Simulation summary

Compound	System	Theory	Remark	Result
an O vacancy with added N near the interface of orthorhombic Hf0.5Zr0.5O2(100) on amorphous Al2O3	0.7 Å into the amorphous Al2O3 from interface 1	HSE06	one site in one model; a metastable level; this method missed its lab check	transition level above valence band of orthorhombic Hf0.5Zr0.5O2 (0/-1) 2.41 eV
H-decorated V_O near the interface between the (100) face of orthorhombic Hf<sub>0.5</sub>Zr<sub>0.5</sub>O<sub>2</sub> and amorphous SiO<sub>2</sub>	3.0 Å from interface 1, on the orthorhombic Hf<sub>0.5</sub>Zr<sub>0.5</sub>O<sub>2</sub> side	HISS	one site in one model; the passivant doesn't stay bonded at the defect; a nearby site is lower; a lower state of another sort isn't counted; its depth differs with its charge; the same calculation in HSE06 missed its lab check	transition level above valence band of orthorhombic Hf0.5Zr0.5O2 (+3/+1) 3.54 eV